A 2D form of SnGeSeTe (uniaxially strained by +1% along a shortest lattice vector) was studied in HSE06@PBE (remark: doubtful), where its electron affinity equals 3.93 eV. A 2D form of TiS₂ was studied in revPBE, where its electron affinity equals 5.64 eV. Within r²SCAN, a sheet of W2Mo2S5Se3 (+3.6% uniaxial strain in its plane, at right angles to a shortest lattice vector, other dimensions held) (remark: doubtful) is found to have an electron affinity of 4.09 eV. A 2D form of CdBr₂ (-0.75% equibiaxial in-plane strain) was studied in PBEsol, where its electron affinity equals 3.80 eV.